Simulation summary

BeHg3S4 in R3m was studied in DFT (PBEsol), where its energy of formation equals -0.3 eV/atom. C6H6N2O2Te in P-1 was studied in SG4, where its hole mass (harmonic mean over directions) equals 2.310 m_e.